NaSi13C12H9 in #1; derived from HSE06, and from the study of self-trapping (r²SCAN+rVV10, with the carrier's self-interaction removed), with any spin-orbit correction; computed bandgap with any SOC correction, minus the depth of the hole polaron level: 1.90 eV
W3VC4 in #194; DFT-PBEsol; modulus of rigidity (G): 252 GPa; elastic modulus (E): 620 GPa
Sc2Te2Se in #71; DFT-HSE06; computed lowest direct bandgap: 0.94 eV; computed Eg^SOC: 0.13 eV
BeWO4 in P63mc, (10-10) surface; DFT-r2SCAN; IP: 8.3 eV
GaNb3 in #123; DFT-r2SCAN; crystallographic density Dx: 8.23 g/cc; E_coh: 5.69 eV/atom; electronic DOS g(EF): 0.788 per eV per atom
In2PtBa(1 3 0) in #63; DFT-r2SCAN; WF: 3.4 eV
ordered InAs0.8P0.2 in #82; the study of doping limits (r²SCAN, against HSE06's band edges); p-type Fermi level limit above Ev: -0.49 eV; n-type pinning energy below the CBM: -1.24 eV
RuTeSe in #198, elements: Se and Te; DFT-r2SCAN; lowest Se–Te antisite pair formation energy: 0.18 eV
TiVO5H(1 0 0) in #9; r²SCAN+U+rVV10; surface energy γ: 0.6 J m-2
CsSb4O6Cl in #191; DFT-HSE06; computed band gap Eg: 4.0 eV
Sc3LuO6 in #206; r²SCAN with spin-orbit coupling, ΔSCF scaled to measurement; Bi³⁺ ¹S_0 → ³P_1 absorption energy: 3.27 eV
ordered Sn0.25Ge0.75O2(1 0 1) in #113; DFT-r2SCAN; IP: 8.2 eV
ZrBaSb2(1 1 2) in #122; r²SCAN+rVV10; surface energy γ: 0.5 J m-2
K3La(O2)3 in P213; HSEsol; computed band gap Eg: 5.3 eV
rock-salt neodymium antimonide; r²SCAN+rVV10; bulk modulus: 62 GPa
MgZr3C2N2 in R-3m; DFT-r2SCAN; crystallographic density Dx: 5.90 g/cc; energy above the lowest-energy combination of other phases: 53 meV atom⁻¹; E_coh: 6.71 eV/atom; electronic DOS g(EF): 0.09 per eV per atom
CaMg3Te4 in R-3m; r²SCAN+rVV10; crystallographic density Dx: 4.71 g/cc; energy above the lowest-energy combination of other phases: 37 meV atom⁻¹; E_coh: 3.41 eV/atom
AlVFe2 in #216; DFT-HSE06; computed band gap Eg: 0.0 eV
AuCoTa2 in #129; DFT-r2SCAN; crystallographic density Dx: 15.94 g/cc; energy above the lowest-energy combination of other phases: 81 meV atom⁻¹; E_coh: 6.11 eV/atom; electronic DOS g(EF): 0.58 per eV per atom
GaNi2Sb2 in #164; DFT-r2SCAN; computed band gap Eg: 0.0 eV
InSe in P-3m1; HSE06 with spin-orbit coupling; computed band gap Eg: 1.1 eV; vs expt.: InSe (hexagonal): band gap 1.32 eV (30 K)
ThCa2N2 in #166; r²SCAN+rVV10; mean surface energy of the equilibrium morphology: 0.83 J m-2; particle flatness (Wulff model): 1.22; elongation of the Wulff shape: 1; 5 nm particle formation energy: -1.149 eV/atom
Be4CsAs3 in #166; r²SCAN+rVV10; average volume per atom: 18 Å^3/atom
RhPt2 in I4/mmm, (103) surface; r²SCAN+rVV10; surface energy γ: 2.2 J m-2